r2SCAN gives PdAg3 [Pmmn] an imaginary part of the interband dielectric function at 0.5 eV of 30, an imaginary part of the interband dielectric function at 0.75 eV of 8.0, an imaginary part of the interband dielectric function at 1 eV of 7.9, an imaginary part of the interband dielectric function at 1.25 eV of 4.5, an imaginary part of the interband dielectric function at 1.5 eV of 6.1 and an imaginary part of the interband dielectric function at 2 eV of 8.8.

r2SCAN predicts that NiPdCuGa [F-43m] has an imaginary part of the interband dielectric function at 0.5 eV of 38, an imaginary part of the interband dielectric function at 0.75 eV of 20, an imaginary part of the interband dielectric function at 1 eV of 14, an imaginary part of the interband dielectric function at 1.25 eV of 17, an imaginary part of the interband dielectric function at 1.5 eV of 15 and an imaginary part of the interband dielectric function at 2 eV of 15.

r2SCAN predicts that CoNi5 [P4/mmm] has an imaginary part of the interband dielectric function at 0.5 eV of 64, an imaginary part of the interband dielectric function at 0.75 eV of 34, an imaginary part of the interband dielectric function at 1 eV of 26, an imaginary part of the interband dielectric function at 1.25 eV of 30, an imaginary part of the interband dielectric function at 1.5 eV of 27 and an imaginary part of the interband dielectric function at 2 eV of 23.

r2SCAN gives Ru₂Ir₃Zn [P4/mmm, no. 123] an imaginary part of the interband dielectric function at 3 eV of 22 and an imaginary part of the interband dielectric function at 5 eV of 6.6.